Compound  Symmetry  Case  Method  Result
Mn3Pt  P63/mmc  on the lattice of Mn3Pb  PBEsol+DMFT  largest lasting moment of a d shell in the paramagnet 4.028 μB; largest instantaneous moment of a d shell 4.099 μB
tetragonal Nb3B2  P4/mbm  -  PBEsol+DMFT  largest lasting moment of a d shell in the paramagnet 0.070 μB; largest instantaneous moment of a d shell 1.692 μB; mass enhancement of the quasiparticles 1.067
tetragonal Co4Al3Si  P4/mmm  -  PBEsol+DMFT  largest lasting moment of a d shell in the paramagnet 0.250 μB; largest instantaneous moment of a d shell 1.325 μB; mass enhancement of the quasiparticles 1.507
trigonal NaScMnCl6  P312  -  PBEsol+DMFT  largest lasting moment of a d shell in the paramagnet 4.870 μB; largest instantaneous moment of a d shell 4.882 μB
TaNbW2  Fm-3m  -  PBEsol+DMFT  largest lasting moment of a d shell in the paramagnet 0.033 μB; largest instantaneous moment of a d shell 1.700 μB; mass enhancement of the quasiparticles 1.016
tetragonal perovskite SRO  I4/mcm  uniaxial strain ε = -2% along [001]  PBEsol+DMFT  largest lasting moment of a d shell in the paramagnet 1.140 μB; largest instantaneous moment of a d shell 1.820 μB; mass enhancement of the quasiparticles 2.418
tetragonal HfNbInAl  P4mm  -  PBEsol+DMFT  largest lasting moment of a d shell in the paramagnet 0.064 μB; largest instantaneous moment of a d shell 1.726 μB; mass enhancement of the quasiparticles 1.049
layered hexagonal MgMoN2  -  ε_biax = +4.5% in the (10-10) plane  PBEsol+DMFT  largest lasting moment of a d shell in the paramagnet 0.000 μB; largest instantaneous moment of a d shell 1.661 μB